Computed values

α-cristobalite SiO2(101) surface with 4.9 single silanol groups per nm², surface O atom (bonded to H and Si, and to Hf of the adsorbate; 0.2 Å below the adsorbate-free surface's top heavy atom) beside the adsorbed product of the step Ga-O-H* + HfCl4 → Ga-O-HfCl3* + HCl (earlier: GaMe3 binds at O-H and loses Me as CH4, then H2O replaces the grafted group's Me with OH, releasing CH4 (twice)), coverage = 0.61/nm2 by PBEsol ΔSCF on r2SCAN+rVV10 geometries (remark: its lab check passed, but had no case like this; the product may have lower forms) -> O 1s binding energy (referenced to the vacuum level of the adsorbate-free surface, calibrated to one measured line) 538.89 eV, XPS chemical shift of O 1s from the substrate component 0.95 eV